Computed values

HfO2/Si(001), O atom (bonded to 3 Hf at 2.03 to 2.14 Å; 2.8 Å from the defect's centre; 7.2 Å into the amorphous HfO2 from the interface) at an O vacancy (charge 0; 6.6 Å into the amorphous HfO2 from the interface) in a stack
functional: HSE06 ΔSCF
remark: atoms' shifts narrowly missed their lab check; one small model of the interface
EB(O 1s, with defect) − EB(O 1s, same atom without defect): -0.06 eV

monoclinic ZrO2 (space group P21/c), Au on Zr's site, charge -3, atom: O with 3 Zr at 2.05 to 2.16 Å, 2.4 Å from the defect
functional: r²SCAN ΔSCF
remark: such values missed their lab check
ΔEB(O 1s) relative to the same site in the perfect lattice: -1.20 eV
O 1s binding energy minus its site-averaged value in the defect-free lattice: -0.97 eV
O 1s initial-state CLS vs. the equivalent site in defect-free bulk: -1.14 eV
final-state contribution to the O 1s core-level shift relative to the same site in the perfect crystal: -0.06 eV

monoclinic HfO2, native O interstitial adjacent to W replacing Hf, charge -1, spin 1/2, about C1 symmetry, nucleus: O with 1 W at 1.96 Å and 3 Hf at 2.18 to 2.83 Å, 1.96 Å from the atom with the most spin
functional: r²SCAN on HSE06 geometries
eQV_zz/h at the ¹⁷O nucleus: -3.51 MHz
net spin within the atom's Voronoi cell: 0.032 electrons

amorphous oxide of In and Ga in the atomic ratio 1:2, O atom (bonded to 1 In and 2 Ga at 1.82 to 2.03 Å), defect-free, quenched sample 8
functional: r2SCAN meta-GGA
remark: such values missed their lab check; a learned potential made the glass
nuclear quadrupole coupling constant C_Q of ¹⁷O: 5.43 MHz
η (EFG): 0.04

hydroxylated α-Al2O3(0001) (15.3 bridging OH/nm²), loss peak (mostly the O-H stretch of hydrogen-bonded OH bonded to two Al and Hf) in the infrared difference spectrum (after less before, reacting groups only, field normal to the surface, 20 cm-1 line width) of the step O-H* + O-Hf(OH)3* → (O)2Hf(OH)2* + H2O (earlier: HfCl4 binds at O-H and loses Cl as HCl, then H2O replaces the grafted group's Cl with OH, releasing HCl (three times)), 1.4 nm² cell
functional: r²SCAN+rVV10
remark: not checked against measurements; the product may have lower forms
loss of infrared intensity per cell, expressed as that of a single line of equal height: 2.6 km/mol

the reaction SiI2N(C(CH3)(NCH(CH3)2))(CH(CH3)2)* → SiIN(C(CH3)(NCH(CH3)2))(CH(CH3)2)* + I* on Co/Si-terminated CoSi2(110)
functional: harmonic transition-state theory on optB88-vdW//rev-vdW-DF2
remark: the same calculation in rev-vdW-DF2 missed its lab check on barriers; the saddle has no imaginary mode on a rigid slab
log10 of the rate constant of the forward reaction in s⁻¹ at 200 °C: 10.3
log10 of the rate constant of the forward reaction in s⁻¹ at 300 °C: 10.7
log10 of the rate constant of the forward reaction in s⁻¹ at 400 °C: 11.0
log10 of the site-normalized backward rate constant in s⁻¹ at unit coverages, 300 °C: 8.7

HI* dissociation into H* and I* on Cl-covered Mo(110) (8.9 Cl atoms nm⁻²), 1.12 nm² cell
functional: rev-vdW-DF2
remark: not checked against measurements; the layer rearranges into a higher form than its reference, and a lower one may exist
energy change of the surface reaction, each species adsorbed on its own: -0.75 eV

amorphous Ga-Zn oxide (Ga:Zn = 1:5), O atom (bonded to 4 Zn; 3.35 Å from the defect) at an O vacancy holding one H (charge +1; as H on metal; the missing O was bonded to 4 Zn; nearest metals Zn at 1.6 Å, Zn at 2.0 Å, Zn at 2.1 Å, Zn at 2.9 Å and Zn at 3.5 Å)
functional: r2SCAN meta-GGA
remark: not checked against measurements; a learned potential made the glass; without the cell's charged background, about 0.2 eV higher per unit of positive charge; with the core hole its sign may differ
initial-state oxygen 1s core-electron binding energy minus its mean value in the film without defects: 0.12 eV
initial-state contribution to the O 1s binding energy shift, referenced to the same atom with no defect present: 0.07 eV

O-site Cl in amorphous In-Zn mixed oxide ([In]:[Zn] = 1:2)
functional: HISS
remark: a learned potential made the glass; not checked against measurements; a lower hop is often missed; one hop doesn't show how mobile it is
SD of the lowest hop barrier over sites, Cl hopping at charge +1: 0.91 eV

TiO2:W (anatase, 2 W in place of Ti plus 1 vacant Ti site per 16 f.u.), lowest arrangement found, stress-free, space group C2
functional: r²SCAN+rVV10
remark: not checked against measurements
average bond length at the Ti sites: 1.942 Å
shortest Ti–X bond (X = any bonded atom): 1.804 Å
ECN of Ti: 5.8
maximum atomic displacement of Ti relative to its ideal position: 0.12 Å
average bond length at the W sites: 1.871 Å
shortest W–X bond (X = any bonded atom): 1.760 Å

beta-Ga2O3 (space group C2/m), Cl on O's site next to Li on Ga's site, charge 0, spin 1/2, on the Ga site with 4 O at a mean 1.84 Å and the O site with 3 Ga at a mean 1.91 Å, about C1 symmetry, nucleus: Ga with 4 O at 1.83 to 1.86 Å, 3.22 Å from the atom with the most spin
functional: DD-PBE0 on HSE06 geometries
net spin within the atom's Voronoi cell: -0.003 electrons

ordered Ga0.125Al0.875N (space group Cm, #8), Au replacing Al, an ordered alloy, on the 2a site with 4 N neighbours at a mean 1.90 Å
functional: r²SCAN with HSE06 band edges
remark: spin-orbit coupling matters here, and is left out; less sure for a partly filled d or f shell; a charge may not be stable; the host's gap may be too narrow
trap level Et − Ev (+2/+1): 0.21 eV
trap depth Ec − Et (+2/+1): 5.02 eV

ordered Ga0.75Al0.25P (space group P-43m, #215), Nb replacing Ga, an ordered alloy
functional: r2SCAN meta-GGA
remark: this charge state isn't settled
minimum Nb–P interatomic distance in charge state -1: 2.46 Å
Nb dopant offset from the lattice site at q = -1: 0.13 Å

amorphous In-Ga-Zn oxide (In:Ga:Zn = 1:3:6), O atom (bonded to 1 In and 2 Zn; 3.98 Å from the defect) at interstitial H (charge -1; as a hydroxyl; nearest metals Zn at 2.3 Å, Zn at 2.5 Å, Ga at 2.6 Å, Ga at 2.6 Å and Zn at 2.7 Å)
functional: r2SCAN meta-GGA
remark: such values missed their lab check; a learned potential made the glass; it may ionize in a larger cell; metals trap two of the electrons, and in HSE06 such forms are almost never as stable as charge +1
nuclear quadrupole coupling constant C_Q of ¹⁷O: 5.26 MHz
η (EFG): 0.27

amorphous In-Ga oxide (In:Ga = 1:5), Ga atom (bonded to 4 O at 1.82 to 1.89 Å) (the 3rd highest in coupling of 4 such), defect-free, quenched sample 4
functional: r2SCAN meta-GGA
remark: such values missed their lab check; a learned potential made the glass; the sign means little, as η is near 1
⁷¹Ga quadrupolar coupling constant C_Q: 13.6 MHz
η (EFG): 0.95

Si(110), with one H on each top Si atom, etch step (*Si)(*SiH)2Si(OH) + HF(g) → (*SiH)2SiF(OH) + *SiH (HF breaking the Si-Si back bond), 1.25 nm² cell
functional: HSE06-D3(BJ)//r²SCAN+rVV10 with a ωB97M-V cluster correction
remark: not checked against measurements
adsorption energy ΔE_ads of the unreacted species (more negative = more strongly bound): -0.41 eV
reaction energy ΔEr (product relative to isolated reactants): -0.97 eV